When xenotime-type LuAsO$_4$ is calculated with r2SCAN+rVV10, the net magnetic moment μ is 0.00 μ_B/atom.